First-principles data

| Compound | Space group | Case | Method | Remark | Result |
|---|---|---|---|---|---|
| FePtNi6 | Cmcm | +0.75% (010) biaxial strain | PBEsol | - | maximum first-shell bond length around iron 2.529 Å; (010) out-of-plane strain -0.550 % |
| Fe3CoNi8 | P2/m | +1.5% uniaxial strain along [001] | PBE | - | maximum first-shell bond length around iron 2.556 Å; mean ε_trans -0.476 % |
| Fe3C | Pnma | - | PBEsol | - | maximum first-shell bond length around iron 1.968 Å |
| FeSn2 | Fmmm | -2% axial strain in the [001] direction | PBEsol | - | maximum first-shell bond length around iron 2.747 Å; mean ε_trans 0.393 % |
| FeCo3 | Pmmm | +1% axial strain in the [010] direction | PBEsol | - | maximum first-shell bond length around iron 2.481 Å; mean ε_trans -0.378 % |
| FePtNi2 | Pmm2 | -0.75% uniaxial strain along [100] | PBEsol | - | maximum first-shell bond length around iron 2.654 Å; mean ε_trans 0.278 % |
| Fe2CoNiB2 | Fmm2 | - | LDA | - | maximum first-shell bond length around iron 2.636 Å |
| TiBiFe2O6 | R3 | +2.4% [1-100] uniaxial strain, lateral dimensions fixed | PBEsol | not the ground state; doubtful: the result may have an error that comes from the set-up or the analysis | maximum first-shell bond length around iron 2.223 Å |